DFT-r2SCAN gives ordered SiSe1.5S0.5 (No. 42) (remark: doubtful: it relaxed to a cell whose proportions differ from the given one's by over 8%) a V/N of 23 Å3/atom.
optB88-vdW gives Sr4Se2BrCl3 (No. 8) a V/N of 31 Å3/atom.
rVV10 predicts that InSbS4 (P2/m) has a V/N of 23 Å3/atom.
BEEF-vdW predicts that CaCo2Si2 (No. 139) (+2% uniaxial strain along [110]) has an average DOS within approximately ±0.2 eV of the Fermi level of 0.502 states/eV per atom, an energy relative to the unstrained structure of 3.939 meV atom⁻¹ and a uniaxial stress (+ tensile, − compressive) of 4.037 GPa.
DFT-r2SCAN predicts that anatase HfO2 (I41/amd) (at 12 GPa) (remark: without LO-TO splitting) has a highest-frequency Γ mode without LO–TO splitting of 721 cm⁻¹. Experiment gives HfO2 (monoclinic, P21/c) at ambient pressure a highest zone-centre phonon of 774 cm⁻¹ (highest Raman-active mode, Raman spectroscopy).
HISS gives ordered Mg0.2Cd0.8Se (No. 160) a calculated minimum vertical band gap of 2.150 eV, a directionally averaged hole effective mass (harmonic mean) of 0.366 m_0, a modulus of rigidity (Hill average) of 17.73 GPa, a Young's modulus (Voigt–Reuss–Hill average) of 47.93 GPa, an elastic stiffness coefficient c11 of 82.93 GPa and an elastic stiffness coefficient c12 of 41.98 GPa.
HSEsol gives LaScPt2Zn (I-4m2) (+1.5% biaxial strain in the (001) plane) a calculated bandgap energy of 0.0 eV.
SOGGA11-X predicts that Ruddlesden-Popper Ba2ZrO4 (I4/mmm) has a calculated bandgap energy of 6.8 eV.